{"compound": "orthorhombic Co1 Ni1 Ti2", "space_group": "#38", "method": "mBEEF", "remark": "doubtful: it includes the strain energy of another functional's geometry", "energy of mixing from TiCo and TiNi in the Cmcm structure [meV/atom]": 14.18}